formula & space group & functional & remark & mixing enthalpy with respect to Immm SnSi3O8 and Immm SnHf3O8 [meV/atom] \\
\hline
orthorhombic Hf1 O8 Si2 Sn1 & Imm2 & SevenNet-l3i5 (machine-learned potential) & doubtful: the cell and its end members may not have kept one structure & 59.28 \\